First-principles data

With PBEsol, we obtain for LiCrPO4 (#82) (remark: doubtful) a hole mass (harmonic mean over directions) of 6.401 m_e and a largest spin moment on one atom of 3.582 μB.